Simulation summary

Al5Te6 in C2/m by optB88-vdW → density of states within about 0.4 eV of the Fermi level 0.281 states/eV per atom
BaVMnP2 in C2 by r2SCAN (remark: doubtful) → formation energy -1.0 eV/atom
stannite AZTS, P = 1.5 GPa by HSE06 → change in volume -2.402 %
Cr2Se2ClI in Pmm2, ε_biax = +3% in the (001) plane by r2SCAN+rVV10 → lattice constant a 3.761 Å, lattice constant b 5.169 Å, lattice constant c 7.737 Å, density 4.684 g/cm³, mean distance to the nearest neighbour 2.526 Å, shortest distance from I to its first shell of neighbours 2.701 Å
V3GeN2 in P63/mmc, at the lattice parameters of Ti3GeN2 by SOGGA11 → net magnetic moment 0.0 μB/atom
HfMo2CrN4 in P-6m2, P-6m2 order with 14% unlike pairs by PBEsol → volume 10 Å³/atom
C6H6N2O2Se in P-1 by rVV10 → lowest optical phonon at the zone centre (negative if imaginary) 45.13 cm⁻¹
RhCo3Al4 in P4/mmm, +0.75% uniaxial strain along [001] by r2SCAN → volume 12 Å³/atom
cadmium monosulfide (CdS) in R3m, P = 6 GPa by r2SCAN+SOC → mean electron effective mass 0.17 m_e; vs experiment: CdS (P63mc) at ambient pressure: electron mass = 0.2 m_e (at Γ)
TiMoTaC3 in P3m1, P = 12 GPa by PET-OMat-S (machine-learned potential) → volume 10 Å³/atom
La5ScSb6 in C2/m by optB88-vdW (remark: doubtful: it includes the strain energy of another functional's geometry) → formation energy -1.2 eV/atom
Hf4AlC3 in P63/mmc by PBEsol → volume 14 Å³/atom